Simulation summary

HSE12s+SOC run on fluorite-type PtSn2 (Fm-3m), (110) surface, 9.1 Å film finished: density of states within about 0.2 eV of the Fermi level = 0.270 states/eV per atom
rev-vdW-DF2 run on tetragonal Pt3Pd2 (#139), (110) surface plane, film thickness 3.9 Å (remark: doubtful: it includes the strain energy of another functional's geometry) finished: surface energy = 2.14 J/m²